[r²SCAN+rVV10] Rb2Sb2Te5 (No. 2): mass density = 4.87 g/cm^3, ΔE vs. competing phases = 71 meV atom⁻¹, atomisation energy per atom = 2.67 eV per atom
[r2SCAN meta-GGA] NdRh3B2 (No. 191): mass density = 9.77 g/cm^3, ΔE vs. competing phases = 14 meV atom⁻¹, density of states at the Fermi level = 0.44 per eV per atom
[r2SCAN meta-GGA] iron diselenide (No. 61): mass density = 7.29 g/cm^3, ΔE vs. competing phases = 50 meV atom⁻¹, atomisation energy per atom = 3.52 eV per atom [experiment: FeSe2 (Pnnm): density 7.134 g/cm³ (300 K)]
[r²SCAN+U] Sr3Fe2O5 (No. 71): mass density = 5.18 g/cm^3, ΔE vs. competing phases = 15 meV atom⁻¹
[r2SCAN meta-GGA] Mo5B6 (No. 65): mass density = 8.35 g/cm^3, ΔE vs. competing phases = 41 meV atom⁻¹, atomisation energy per atom = 6.40 eV per atom, density of states at the Fermi level = 0.39 per eV per atom
[r2SCAN meta-GGA] Fe3SnGe2 (No. 191): mass density = 7.62 g/cm^3, ΔE vs. competing phases = 95 meV atom⁻¹, atomisation energy per atom = 4.12 eV per atom, density of states at the Fermi level = 0.37 per eV per atom
[r²SCAN+U] FeCrTeO6 (No. 102): mass density = 5.76 g/cm^3, ΔE vs. competing phases = 2 meV atom⁻¹
[r2SCAN meta-GGA] Zr2Mo2C3 (No. 166): mass density = 7.64 g/cm^3, ΔE vs. competing phases = 73 meV atom⁻¹, atomisation energy per atom = 7.05 eV per atom, density of states at the Fermi level = 0.44 per eV per atom
[r2SCAN meta-GGA] Ga2Si2O7 (No. 14): mass density = 4.23 g/cm^3, ΔE vs. competing phases = 32 meV atom⁻¹, atomisation energy per atom = 5.70 eV per atom
[r2SCAN meta-GGA] hawleyite (cadmium(II) sulfide): mass density = 4.72 g/cm^3, ΔE vs. competing phases = -413 meV atom⁻¹ [experiment: density 4.82 g/cm³ (cubic)]
[r2SCAN meta-GGA] pyrite-type magnesium ditelluride (No. 205): mass density = 5.22 g/cm^3, ΔE vs. competing phases = -6 meV atom⁻¹, atomisation energy per atom = 2.80 eV per atom
[r2SCAN meta-GGA] Mn9Co4Ga11 (No. 12): mass density = 7.50 g/cm^3, ΔE vs. competing phases = 98 meV atom⁻¹, atomisation energy per atom = 3.44 eV per atom, density of states at the Fermi level = 0.49 per eV per atom
[r²SCAN+U] KMn3O6 (No. 15): mass density = 3.51 g/cm^3, ΔE vs. competing phases = 8 meV atom⁻¹
[r²SCAN+rVV10] RbCu2Br3 (Cmcm): mass density = 4.62 g/cm^3, ΔE vs. competing phases = 5 meV atom⁻¹, atomisation energy per atom = 3.15 eV per atom
[r²SCAN+U] Ti2TaO6 (No. 12): mass density = 6.42 g/cm^3, ΔE vs. competing phases = 48 meV atom⁻¹
[r2SCAN meta-GGA] Lu3HgN (No. 221): mass density = 12.31 g/cm^3, ΔE vs. competing phases = 16 meV atom⁻¹, atomisation energy per atom = 4.75 eV per atom, density of states at the Fermi level = 0.09 per eV per atom
[optB86b-vdW] GeSb3Se6 (R3): mass density = 5.24 g/cm^3, ΔE vs. competing phases = 116 meV atom⁻¹, density of states at the Fermi level = 0.34 per eV per atom
[r2SCAN meta-GGA] CALYO (No. 107): mass density = 4.67 g/cm^3, ΔE vs. competing phases = 16 meV atom⁻¹, atomisation energy per atom = 6.52 eV per atom
[r²SCAN+U+rVV10] PtVO4 (No. 109): mass density = 8.34 g/cm^3, ΔE vs. competing phases = -24 meV atom⁻¹
[r²SCAN+rVV10] KCdAs (No. 129): mass density = 4.65 g/cm^3, ΔE vs. competing phases = -116 meV atom⁻¹, atomisation energy per atom = 2.33 eV per atom
[r2SCAN meta-GGA] calcium silicon nitride (No. 64): mass density = 3.18 g/cm^3, ΔE vs. competing phases = 67 meV atom⁻¹, atomisation energy per atom = 5.46 eV per atom
[rev-vdW-DF2] SiBrCl2 (No. 12): mass density = 2.44 g/cm^3, ΔE vs. competing phases = 19 meV atom⁻¹
[r²SCAN+rVV10] Cs2Bi2O5 (No. 74): mass density = 7.53 g/cm^3, ΔE vs. competing phases = 67 meV atom⁻¹, atomisation energy per atom = 3.62 eV per atom, density of states at the Fermi level = 0.09 per eV per atom
[r²SCAN+U] LuV2O6 (P-1): mass density = 5.89 g/cm^3, ΔE vs. competing phases = 65 meV atom⁻¹
[r²SCAN+rVV10] Bi5ScO9 (No. 8): mass density = 8.59 g/cm^3, ΔE vs. competing phases = 140 meV atom⁻¹, atomisation energy per atom = 4.47 eV per atom
[r2SCAN meta-GGA] ScMnSi2 (No. 55): mass density = 4.36 g/cm^3, ΔE vs. competing phases = 7 meV atom⁻¹, atomisation energy per atom = 4.74 eV per atom, density of states at the Fermi level = 0.29 per eV per atom
[r²SCAN+U+rVV10] CaCu3Sn4O12 (Im-3): mass density = 6.67 g/cm^3, ΔE vs. competing phases = 15 meV atom⁻¹
[r²SCAN+rVV10] LiCu2SbS4 (I-4): mass density = 4.06 g/cm^3, ΔE vs. competing phases = 23 meV atom⁻¹, atomisation energy per atom = 3.65 eV per atom
[r2SCAN meta-GGA] Li3Ca2SbO6 (No. 12): mass density = 3.80 g/cm^3, ΔE vs. competing phases = 24 meV atom⁻¹, atomisation energy per atom = 4.77 eV per atom
[r2SCAN meta-GGA] dicobalt germanide (No. 62): mass density = 9.30 g/cm^3, ΔE vs. competing phases = 81 meV atom⁻¹, atomisation energy per atom = 4.43 eV per atom, density of states at the Fermi level = 0.58 per eV per atom [experiment: Co2Ge (hexagonal, P63/mmc): density 8.91 g/cm³ (theoretical)]
[r2SCAN meta-GGA] Li6O(AsO4)Cl (No. 216): mass density = 2.63 g/cm^3, ΔE vs. competing phases = 21 meV atom⁻¹, atomisation energy per atom = 4.18 eV per atom
[r2SCAN meta-GGA] Sr2(CN2)Cl2 (No. 12): mass density = 3.20 g/cm^3, ΔE vs. competing phases = -38 meV atom⁻¹, atomisation energy per atom = 5.16 eV per atom